Simulation summary

Compound & Symmetry & System & Theory & Remark & Formation energy [eV] \\
\hline
BiPtRaO6 & No. 149 & neutral O(i), 27-atom cell, from the pure elements & N12 & doubtful: it includes the strain energy of another functional's geometry & 2.96 \\
Pt7PdGe2Si6 & Pm & neutral Pt interstitial, 32-atom cell, from the pure elements & AM05 & doubtful: it includes the strain energy of another functional's geometry & 1.21 \\
Hf4N5 & No. 87 & neutral V(N) (5-fold site), 36-atom cell, N-rich & PET-OMat-S (machine-learned potential) & - & 3.95 \\
Ti3ZnCN & P-3m1 & neutral N vacancy, 48-atom cell, from the pure elements & r2SCAN & - & 4.09 \\
W2SeTe3 & No. 164 & neutral W(Te) (site 1 of 3), 48-atom cell, from the pure elements & HSE06 & doubtful: it includes the strain energy of another functional's geometry & 5.18 \\
InGa7As8 & Pm & neutral As vacancy (site 8 of 8), 32-atom cell, from the pure elements & PBEsol & - & 3.04 \\
Cs2SrSn2Se4 & C2/m & neutral Sn-on-Se antisite (7-fold site), 27-atom cell, from the pure elements & HSE06 & - & 3.58 \\
AcOH & R-3m & neutral Ac vacancy, 24-atom cell, from the pure elements & HSE06 & doubtful: it includes the strain energy of another functional's geometry & 13.16 \\
Al3Ni2IrY3 & No. 157 & neutral V(Al), 27-atom cell, from the pure elements & HSE06 & doubtful: it includes the strain energy of another functional's geometry & 2.14 \\
Ga2Rh3La & No. 191 & neutral V(La), 36-atom cell, from the pure elements & BEEF-vdW & doubtful: it includes the strain energy of another functional's geometry & 3.77 \\
K4Ag2SbBi & No. 38 & neutral Bi(Sb), 32-atom cell, from the pure elements & r2SCAN+rVV10 & - & 0.35 \\
Al2GaB3N6 & P31m & neutral Ga-on-Al antisite, 36-atom cell, from the pure elements & PET-OMat-S (machine-learned potential) & - & 2.11 \\
Pb3MgSe2Te2 & No. 160 & neutral Te(Pb) (site 2 of 3), 32-atom cell, from the pure elements & r2SCAN+rVV10 & - & 2.21 \\
Cu2CsCl2I & No. 11 & neutral Cl(i), 24-atom cell, from the pure elements & N12 & doubtful: it includes the strain energy of another functional's geometry & 0.34 \\
BiPbO2F & No. 11 & neutral V(O) (next to 1 Bi and 3 Pb), 30-atom cell, from the pure elements & LDA & doubtful: it includes the strain energy of another functional's geometry & 3.85 \\
Cu3SrO4 & No. 223 & neutral V(O), 32-atom cell, from the pure elements & vdW-DF-cx & doubtful: it includes the strain energy of another functional's geometry & 2.26 \\
InGa5P6 & Pmm2 & neutral P vacancy (site 1 of 4), 24-atom cell, from the pure elements & LDA & doubtful: it includes the strain energy of another functional's geometry & 3.52 \\
Al4CuIrRu2 & No. 123 & neutral V(Ir), 32-atom cell, from the pure elements & LDA & doubtful: it includes the strain energy of another functional's geometry & 2.29 \\
SnCu2Zr & No. 194 & neutral V(Sn), 32-atom cell, from the pure elements & PBEsol & - & 2.31 \\
BiAuOS & No. 67 & neutral H(i), 32-atom cell, from the pure elements & PET-MAD-S 1.6 (machine-learned potential) & doubtful: the cell's symmetry or starting geometry may have kept it from a lower structure & 1.15 \\
Ta3Si2 & No. 127 & neutral Ta(Si), 30-atom cell, Si-rich & LDA & doubtful: it includes the strain energy of another functional's geometry & 4.33 \\
Ge10SiC & No. 8 & neutral V(Ge) (site 4 of 10), 36-atom cell, from the pure elements & PBEsol & - & 2.19 \\
Cu3In7 & Im-3m & neutral Cu-on-In antisite (4-fold site), 40-atom cell, Cu-rich & r2SCAN+D3(BJ)-ATM & - & 0.58 \\
TaZr2HfSe8 & No. 12 & neutral Zr(i), 24-atom cell, from the pure elements & MACE-MPA-0 (machine-learned potential) & doubtful: it includes the strain energy of another functional's geometry & -1.75 \\